Formula; Space group; Case; Theory; Remark; Computed gap between the highest occupied and lowest unoccupied levels [eV]
trigonal Si35C33O2; P3; two solute atoms far from each other; HSE06 hybrid DFT; doubtful; 0.000